Q: What does r2SCAN give for monoclinic Cs1 O8 Tl5 (C2/m)?
A: The calculated min. direct gap is 0.65 eV and the calculated band gap with SOC is 0.58 eV.

Task: estimate the r2SCAN shifted to the HSE06 gap result for monoclinic Ba1 F8 Sr2 (Cm).
Answer: zero-frequency electronic refractive index 1.60, electronic dielectric constant 2.55, refractive index at 589 nm 1.65, birefringence in the long-wavelength limit 0.201, birefringence Δn at 589 nm 0.257 and constringence 11